DFT results

rigid-ion Morse (force field) predicts that β-quartz SiO2 (remark: doubtful) has a structural energy difference relative to the Ima2 form of -117.5 meV atom⁻¹.